compound & symmetry & case & functional & phonon frequency at 50% of cumulative κ$_{lat}$ (grain size 100 nm) [cm-1] & phonon frequency at 90% of cumulative κ$_{lat}$ (grain size 100 nm) [cm-1] \\
\hline
Ge2SbS3 & P21/m & at 600 K & r2SCAN+rVV10 & 57 & 130 \\
barium yttrium indium sulfide (Ba$_2$YInS$_5$) & Cmc2$_1$ & temp. 600 K & r2SCAN+rVV10 & 49 & 128 \\
Li2CoGeS4 & Pc & at 300 K & r2SCAN & 65 & 133 \\
hafnium titanium oxide (Hf$_2$TiO$_6$) & P4$_2$/mnm & temp. 600 K & r2SCAN & 88 & 301 \\
SrCa2Te3 & Immm & at 300 K & r2SCAN+rVV10 & 63 & 103 \\
YbCaH$_2$Cl$_2$ & P4mm & temp. 300 K & r2SCAN & 70 & 189 \\
AgCoO2 & P63/mmc & at 300 K & r2SCAN+U & 176 & 344 \\
ordered HfSe$_{0.5}$S$_{1.5}$ & P$\bar{3}$m1 & temp. 600 K & r2SCAN+rVV10 & 49 & 115 \\
Cu2Al6O5(BO3)4 & Cm & at 600 K & r2SCAN & 129 & 548 \\
barium palladium molybdenum oxide (BaPdMoO$_6$) & P312 & temp. 300 K & r2SCAN & 61 & 258 \\
calcium magnesium antimonide (CaMg$_2$Sb$_2$) & P$\bar{3}$m1 & temp. 600 K & r2SCAN+rVV10 & 60 & 106 \\
Sr$_6$TeSe$_5$ & C2/m & temp. 600 K & r2SCAN+rVV10 & 64 & 111 \\